Calculations on O6Pa2Pr(01-13) surface (P-3m1, #164) with r²SCAN yield an E_surf of 1.15 J/m2.
With r²SCAN+rVV10, we obtain for the (01-11) surface of NaSn4Se8 (P-3m1) an E_surf of 0.36 J/m2.
With r²SCAN, we obtain for CaO6SnTe(10-11) surface (P312, #149) (remark: may be polar) an E_surf of 1.18 J/m2.
With r²SCAN, we obtain for a (10-17)-oriented surface of lithium metavanadate (LiVO3) (R-3, #148) an E_surf of 0.47 J/m2.
With PBEsol, we obtain for CuLaSi(10-13) surface (P6_3/mmc, #194) an E_surf of 1.24 J/m2.
Calculations on 4H-silicon carbide(10-12) surface with r²SCAN (remark: may be polar) yield an E_surf of 3.65 J/m2. In the lab, SiC (hexagonal, P63mc) shows a mean surface energy of 3 J/m².
With r²SCAN+rVV10, we obtain for Ca2CoO3(110) surface (Immm, #71) an E_surf of 1.03 J/m2.
With r²SCAN, we obtain for Al3As2CuTe2(001) surface (P-4m2, #115) an E_surf of 0.37 J/m2.
Calculations on LiNbO3-type zinc metastannate(10-14) surface (R3c, #161) with r²SCAN (remark: may be polar) yield an E_surf of 1.72 J/m2.
With r²SCAN+rVV10, we obtain for As2OS2(101) surface (P4/nmm, #129) (remark: perhaps lowered by a distortion) an E_surf of 0.19 J/m2.
Calculations on Ge2Mn6SmSn4(0001) surface (P6/mmm, #191) with r²SCAN yield an E_surf of 0.85 J/m2.
Calculations on CoFe6Ge(11-20) surface (R-3m, #166) with r²SCAN yield an E_surf of 2.17 J/m2.